According to DFT (r2SCAN), an In atom (bonded to 5 O and 1 H; to 6 O without the defect; 2.07 Å from the defect) at an O vacancy holding one H (charge -1; as H on metal; the missing O was bonded to 3 In and 1 Zn; nearest metals Zn at 1.6 Å, In at 2.1 Å, In at 2.2 Å, In at 3.6 Å and In at 3.7 Å) in amorphous mixed oxide of indium, gallium and zinc in the atomic proportions 4:1:1 (remark: not checked against measurements; a learned potential made the glass; it may ionize in a larger cell; metals trap two of the electrons, and in HSE06 such forms are almost never as stable as charge +1; includes a lasting rearrangement of the glass; without the cell's charged background, about 0.2 eV higher per unit of positive charge; with the core hole its sign may differ) has an initial-state chemical shift of the In 1s binding energy from its mean in the defect-free film of -0.35 eV and a defect-induced initial-state shift in the In 1s binding energy of the same atom of 0.45 eV.

According to DFT (r2SCAN), an In atom (bonded to 6 O; 2.66 Å from the defect) at interstitial H (charge +1; as a hydroxyl; nearest metals Zn at 2.2 Å, Zn at 2.5 Å, In at 2.6 Å, In at 2.7 Å and Ga at 2.9 Å) in amorphous In-Ga-Zn oxide (In:Ga:Zn = 5:1:6) (remark: not checked against measurements; a learned potential made the glass; without the cell's charged background, about 0.2 eV higher per unit of positive charge; with the core hole its sign may differ) has an initial-state chemical shift of the In 1s binding energy from its mean in the defect-free film of -0.25 eV and a defect-induced initial-state shift in the In 1s binding energy of the same atom of 0.34 eV.

At the DFT (r2SCAN) level, an In atom (bonded to 5 O; to 6 O without the defect; 2.22 Å from the defect) at an O vacancy (charge 0; the missing O was bonded to 3 In and 1 Ga; nearest metals Ga at 1.4 Å, In at 1.9 Å, In at 2.2 Å, In at 2.6 Å and Ga at 3.4 Å) in amorphous InGaZnO₄ (a-InGaZnO₄) (remark: not checked against measurements; a learned potential made the glass; with the core hole its sign may differ) shows an initial-state chemical shift of the In 1s binding energy from its mean in the defect-free film of 0.14 eV and a defect-induced initial-state shift in the In 1s binding energy of the same atom of 0.38 eV.

At the DFT (r2SCAN) level, an In atom (bonded to 5 O and 1 H; to 5 O without the defect; 2.44 Å from the defect) at interstitial H (charge -1; as H on metal; nearest metals In at 1.9 Å, In at 1.9 Å, In at 2.4 Å, Zn at 2.7 Å and In at 3.0 Å) in amorphous mixed oxide of indium, gallium and zinc in the atomic proportions 10:1:1 (remark: not checked against measurements; a learned potential made the glass; usually not the lowest form at this charge; without the cell's charged background, about 0.2 eV higher per unit of positive charge; with the core hole its sign may differ) shows an initial-state chemical shift of the In 1s binding energy from its mean in the defect-free film of 0.04 eV and a defect-induced initial-state shift in the In 1s binding energy of the same atom of -0.03 eV.

According to DFT (r2SCAN), an In atom (bonded to 6 O; 3.89 Å from the defect) at an O vacancy (charge 0; the missing O was bonded to 2 In and 2 Zn; nearest metals Zn at 1.6 Å, In at 2.0 Å, Zn at 2.2 Å, In at 2.6 Å and Zn at 2.7 Å) in amorphous In-Zn oxide (In:Zn = 1:3) (remark: not checked against measurements; a learned potential made the glass; it may ionize in a larger cell; with the core hole its sign may differ) has an initial-state chemical shift of the In 1s binding energy from its mean in the defect-free film of -0.19 eV and a defect-induced initial-state shift in the In 1s binding energy of the same atom of 0.05 eV.

At the DFT (r2SCAN) level, an In atom (bonded to 5 O and 1 H; to 5 O without the defect; 1.92 Å from the defect) at interstitial H (charge -1; as H on metal; nearest metals In at 1.9 Å, In at 1.9 Å, Zn at 3.0 Å, Ga at 3.3 Å and In at 3.4 Å) in amorphous mixed oxide of indium, gallium and zinc in the atomic proportions 2:2:1 (remark: not checked against measurements; a learned potential made the glass; usually not the lowest form at this charge; without the cell's charged background, about 0.2 eV higher per unit of positive charge; with the core hole its sign may differ) shows an initial-state chemical shift of the In 1s binding energy from its mean in the defect-free film of -0.06 eV and a defect-induced initial-state shift in the In 1s binding energy of the same atom of -0.12 eV.

According to DFT (r2SCAN), an In atom (bonded to 5 O; to 6 O without the defect; 2.69 Å from the defect) at an O vacancy holding two H (charge +2; as one H on metal and a hydroxyl; the missing O was bonded to 2 In and 2 Ga; nearest metals Ga at 2.0 Å, In at 2.2 Å, Ga at 2.2 Å, In at 2.7 Å and Ga at 3.4 Å) in indium gallium oxide (amorphous, 3 In per 1 Ga) (remark: not checked against measurements; a learned potential made the glass; without the cell's charged background, about 0.2 eV higher per unit of positive charge; with the core hole its sign may differ) has an initial-state chemical shift of the In 1s binding energy from its mean in the defect-free film of 0.13 eV and a defect-induced initial-state shift in the In 1s binding energy of the same atom of 0.09 eV.

According to DFT (r2SCAN), an In atom (with a share of the trapped electrons; neighbours O at 2.16, 2.19, 2.30, 2.56 and 2.57 Å; nearest metal Zn at 2.77 Å; 2.01 Å from the defect) at an O vacancy (charge 0; the missing O was bonded to 2 In and 2 Zn; nearest metals Zn at 1.7 Å, In at 2.0 Å, In at 2.1 Å, Zn at 2.4 Å and In at 3.2 Å) in amorphous mixed oxide of indium, gallium and zinc in the atomic proportions 1:1:2 (remark: not checked against measurements; a learned potential made the glass; with the core hole its sign may differ) has an initial-state chemical shift of the In 1s binding energy from its mean in the defect-free film of 0.49 eV and a defect-induced initial-state shift in the In 1s binding energy of the same atom of 0.38 eV.

According to DFT (r2SCAN), an In atom (bonded to 4 O and 1 H; to 6 O without the defect; 1.83 Å from the defect) at interstitial H (charge -1; as H on metal; nearest metals Ga at 1.8 Å, In at 1.8 Å, In at 2.9 Å, Ga at 3.0 Å and Ga at 3.3 Å) in amorphous In-Ga oxide (In:Ga = 2:1) (remark: not checked against measurements; a learned potential made the glass; usually not the lowest form at this charge; without the cell's charged background, about 0.2 eV higher per unit of positive charge; with the core hole its sign may differ) has an initial-state chemical shift of the In 1s binding energy from its mean in the defect-free film of 0.11 eV and a defect-induced initial-state shift in the In 1s binding energy of the same atom of 0.21 eV.

At the DFT (r2SCAN) level, an In atom (bonded to 5 O; to 6 O without the defect; 2.63 Å from the defect) at an O vacancy (charge +2; the missing O was bonded to 3 In; nearest metals In at 2.3 Å, In at 2.6 Å, In at 2.6 Å, Zn at 2.9 Å and In at 2.9 Å) in amorphous mixed oxide of indium, gallium and zinc in the atomic proportions 5:1:3 (remark: not checked against measurements; a learned potential made the glass; without the cell's charged background, about 0.2 eV higher per unit of positive charge; with the core hole its sign may differ) shows an initial-state chemical shift of the In 1s binding energy from its mean in the defect-free film of 0.26 eV and a defect-induced initial-state shift in the In 1s binding energy of the same atom of 0.30 eV.

At the DFT (r2SCAN) level, an In atom (bonded to 5 O; 3.99 Å from the defect) at an O vacancy (charge 0; the missing O was bonded to 4 Zn; nearest metals Zn at 1.7 Å, Zn at 1.9 Å, Zn at 1.9 Å, Zn at 3.0 Å and In at 3.4 Å) in amorphous mixed oxide of indium, gallium and zinc in the atomic proportions 1:1:4 (remark: not checked against measurements; a learned potential made the glass; with the core hole its sign may differ) shows an initial-state chemical shift of the In 1s binding energy from its mean in the defect-free film of -0.15 eV and a defect-induced initial-state shift in the In 1s binding energy of the same atom of -0.02 eV.

At the DFT (r2SCAN) level, an In atom (with a share of the trapped electrons; neighbours O at 2.10, 2.13 and 2.23 Å; nearest metal Zn at 2.61 Å; 4.19 Å from the defect) at an O vacancy holding one H (charge -1; as H on metal; the missing O was bonded to 3 In and 1 Zn; nearest metals In at 2.2 Å, In at 2.2 Å, Zn at 2.3 Å, In at 2.3 Å and Ga at 3.2 Å) in amorphous mixed oxide of indium, gallium and zinc in the atomic proportions 4:2:3 (remark: not checked against measurements; a learned potential made the glass; it may ionize in a larger cell; metals trap two of the electrons, and in HSE06 such forms are almost never as stable as charge +1; without the cell's charged background, about 0.2 eV higher per unit of positive charge; with the core hole its sign may differ) shows an initial-state chemical shift of the In 1s binding energy from its mean in the defect-free film of -0.20 eV and a defect-induced initial-state shift in the In 1s binding energy of the same atom of 0.02 eV.

At the DFT (r2SCAN) level, an In atom (bonded to 5 O; 2.81 Å from the defect) at an O vacancy holding one H (charge +1; as H on metal; the missing O was bonded to 2 In and 1 Ga; nearest metals In at 2.0 Å, In at 2.1 Å, Ga at 3.0 Å, In at 3.3 Å and Zn at 3.3 Å) in amorphous mixed oxide of indium, gallium and zinc in the atomic proportions 1:2:1 (remark: not checked against measurements; a learned potential made the glass; without the cell's charged background, about 0.2 eV higher per unit of positive charge; with the core hole its sign may differ) shows an initial-state chemical shift of the In 1s binding energy from its mean in the defect-free film of 0.50 eV and a defect-induced initial-state shift in the In 1s binding energy of the same atom of 0.15 eV.

According to DFT (r2SCAN), an In atom (with a share of the trapped electrons; neighbours O at 2.16, 2.16 and 2.18 Å; nearest metal Zn at 2.70 Å; 1.69 Å from the defect) at an O vacancy (charge 0; the missing O was bonded to 2 In and 2 Zn; nearest metals In at 1.7 Å, Zn at 2.2 Å, In at 2.4 Å, Zn at 2.6 Å and Zn at 3.3 Å) in indium zinc oxide (amorphous, 2 In per 1 Zn) (remark: not checked against measurements; a learned potential made the glass; with the core hole its sign may differ) has an initial-state chemical shift of the In 1s binding energy from its mean in the defect-free film of 0.53 eV and a defect-induced initial-state shift in the In 1s binding energy of the same atom of 0.35 eV.

According to DFT (r2SCAN), an In atom (bonded to 6 O; 3.63 Å from the defect) at an O vacancy (charge 0; the missing O was bonded to 3 In; nearest metals In at 1.8 Å, In at 2.0 Å, In at 2.0 Å, Ga at 3.2 Å and In at 3.6 Å) in indium gallium oxide (amorphous, 1 In per 1 Ga) (remark: not checked against measurements; a learned potential made the glass; with the core hole its sign may differ) has an initial-state chemical shift of the In 1s binding energy from its mean in the defect-free film of -0.31 eV and a defect-induced initial-state shift in the In 1s binding energy of the same atom of 0.05 eV.

At the DFT (r2SCAN) level, an In atom (with a share of the trapped electrons; neighbours O at 2.05, 2.08, 2.27, 2.33 and 2.59 Å; nearest metal In at 2.82 Å; 3.59 Å from the defect) at interstitial H (charge -1; as a hydroxyl; nearest metals Zn at 2.2 Å, In at 2.5 Å, In at 2.7 Å, Ga at 3.3 Å and Ga at 3.3 Å) in amorphous mixed oxide of indium, gallium and zinc in the atomic proportions 3:1:2 (remark: not checked against measurements; a learned potential made the glass; the structure isn't a minimum in HSE06; it may ionize in a larger cell; metals trap two of the electrons, and in HSE06 such forms are almost never as stable as charge +1; includes a lasting rearrangement of the glass; without the cell's charged background, about 0.2 eV higher per unit of positive charge; with the core hole its sign may differ) shows an initial-state chemical shift of the In 1s binding energy from its mean in the defect-free film of 0.32 eV and a defect-induced initial-state shift in the In 1s binding energy of the same atom of 0.69 eV.

According to DFT (r2SCAN), an In atom (bonded to 6 O; 3.02 Å from the defect) at interstitial H (charge -1; as a hydroxyl; nearest metals Ga at 2.4 Å, Zn at 2.4 Å, Zn at 2.6 Å, Zn at 2.7 Å and Zn at 2.9 Å) in amorphous In-Ga-Zn oxide (In:Ga:Zn = 2:1:2) (remark: not checked against measurements; a learned potential made the glass; metals trap two of the electrons, and in HSE06 such forms are almost never as stable as charge +1; includes a lasting rearrangement of the glass; without the cell's charged background, about 0.2 eV higher per unit of positive charge; with the core hole its sign may differ) has an initial-state chemical shift of the In 1s binding energy from its mean in the defect-free film of 0.17 eV and a defect-induced initial-state shift in the In 1s binding energy of the same atom of 0.23 eV.

At the DFT (r2SCAN) level, an In atom (bonded to 5 O; 3.14 Å from the defect) at an O vacancy holding one H (charge +1; as H on metal; the missing O was bonded to 2 In and 1 Zn; nearest metals In at 2.0 Å, Zn at 2.1 Å, In at 2.2 Å, In at 3.1 Å and Zn at 3.7 Å) in amorphous In-Zn oxide (In:Zn = 1:1) (remark: not checked against measurements; a learned potential made the glass; without the cell's charged background, about 0.2 eV higher per unit of positive charge; with the core hole its sign may differ) shows an initial-state chemical shift of the In 1s binding energy from its mean in the defect-free film of -0.08 eV and a defect-induced initial-state shift in the In 1s binding energy of the same atom of 0.10 eV.

At the DFT (r2SCAN) level, an In atom (bonded to 5 O; 2.60 Å from the defect) at interstitial H (charge -1; as H on metal; nearest metals Zn at 1.5 Å, Ga at 2.1 Å, In at 2.6 Å, In at 3.2 Å and Ga at 3.5 Å) in amorphous mixed oxide of indium, gallium and zinc in the atomic proportions 2:1:1 (remark: not checked against measurements; a learned potential made the glass; usually not the lowest form at this charge; without the cell's charged background, about 0.2 eV higher per unit of positive charge; with the core hole its sign may differ) shows an initial-state chemical shift of the In 1s binding energy from its mean in the defect-free film of 0.37 eV and a defect-induced initial-state shift in the In 1s binding energy of the same atom of -0.03 eV.

According to DFT (r2SCAN), an In atom (bonded to 6 O; 3.72 Å from the defect) at an O vacancy holding one H (charge +1; as H on metal; the missing O was bonded to 4 In; nearest metals In at 1.9 Å, In at 2.2 Å, In at 2.3 Å, In at 2.5 Å and In at 3.7 Å) in amorphous In₂O₃ (a-In₂O₃) (remark: not checked against measurements; a learned potential made the glass; without the cell's charged background, about 0.2 eV higher per unit of positive charge; with the core hole its sign may differ) has an initial-state chemical shift of the In 1s binding energy from its mean in the defect-free film of 0.33 eV and a defect-induced initial-state shift in the In 1s binding energy of the same atom of 0.05 eV.

According to DFT (r2SCAN), an In atom (bonded to 5 O; 2.89 Å from the defect) at interstitial H (charge +1; as a hydroxyl; nearest metals Zn at 2.3 Å, Zn at 2.4 Å, Ga at 2.5 Å, In at 2.9 Å and In at 2.9 Å) in amorphous In-Ga-Zn oxide (In:Ga:Zn = 2:1:3) (remark: not checked against measurements; a learned potential made the glass; without the cell's charged background, about 0.2 eV higher per unit of positive charge; with the core hole its sign may differ) has an initial-state chemical shift of the In 1s binding energy from its mean in the defect-free film of -0.15 eV and a defect-induced initial-state shift in the In 1s binding energy of the same atom of 0.08 eV.

According to DFT (r2SCAN), an In atom (bonded to 6 O; 3.61 Å from the defect) at interstitial H (charge -1; as H on metal; nearest metals Zn at 1.7 Å, In at 1.9 Å, Zn at 2.3 Å, In at 2.7 Å and In at 3.3 Å) in amorphous mixed oxide of indium, gallium and zinc in the atomic proportions 3:1:1 (remark: not checked against measurements; a learned potential made the glass; usually not the lowest form at this charge; includes a lasting rearrangement of the glass; without the cell's charged background, about 0.2 eV higher per unit of positive charge; with the core hole its sign may differ) has an initial-state chemical shift of the In 1s binding energy from its mean in the defect-free film of -0.31 eV and a defect-induced initial-state shift in the In 1s binding energy of the same atom of 0.13 eV.

According to DFT (r2SCAN), an In atom (bonded to 5 O; 3.98 Å from the defect) at an O vacancy (charge +2; the missing O was bonded to 4 Zn; nearest metals Zn at 2.2 Å, Zn at 2.3 Å, Zn at 2.5 Å, Zn at 2.6 Å and Zn at 2.7 Å) in amorphous mixed oxide of indium, gallium and zinc in the atomic proportions 1:3:6 (remark: not checked against measurements; a learned potential made the glass; without the cell's charged background, about 0.2 eV higher per unit of positive charge; with the core hole its sign may differ) has an initial-state chemical shift of the In 1s binding energy from its mean in the defect-free film of 0.19 eV and a defect-induced initial-state shift in the In 1s binding energy of the same atom of 0.13 eV.

According to DFT (r2SCAN), an In atom (bonded to 5 O; 2.97 Å from the defect) at interstitial H (charge -1; as H on metal; nearest metals Zn at 1.7 Å, Zn at 1.7 Å, In at 2.7 Å, In at 3.0 Å and Zn at 3.0 Å) in indium zinc oxide (amorphous, 1 In per 5 Zn) (remark: not checked against measurements; a learned potential made the glass; usually not the lowest form at this charge; without the cell's charged background, about 0.2 eV higher per unit of positive charge; with the core hole its sign may differ) has an initial-state chemical shift of the In 1s binding energy from its mean in the defect-free film of 0.17 eV and a defect-induced initial-state shift in the In 1s binding energy of the same atom of 0.04 eV.